Calculated properties

Q: What does HSE06 give for a (001)-cut slab of Cr$_{2}$S$_{4}$Zr (~11 Å thick, indexed on the ordered crystal's axes)?
A: The net magnetization is 1.03 μB/atom.

Task: estimate the PBEsol result for a (10$\bar{1}$0)-oriented hexagonal Co$_{4}$TaW surface in P6$_{3}$mc (4.0 Å thick film).
Answer: net magnetization 0.38 μB/atom

Task: estimate the TASK result for orthorhombic B$_{2}$Cr$_{3}$Fe in Fmm2 (remark: doubtful).
Answer: net magnetization 0.18 μB/atom

Q: What does HSE06 give for PtCoGa in P-1?
A: The net magnetization is 0.61 μB/atom.

Q: What does r2SCAN give for the (11-20) face of CsInVCl₆ in P312, #149 (6.5 Å film) (remark: not the ground state)?
A: The net magnetization is 0.33 μB/atom.

Task: estimate the vdW-DF-C09 result for rhombohedral CoNi$_{5}$Pd in R3m.
Answer: net magnetization 0.72 μB/atom

Task: estimate the HSE06 result for a (100) film of Ca2CuFeO3S (about 8 Å thick, with Mn for the outermost Fe).
Answer: net magnetization 0.56 μB/atom

Q: What does HSE12s give for the (001) surface of Fe5Co6Si in Immm (11.8 Å film)?
A: The net magnetization is 2.18 μB/atom.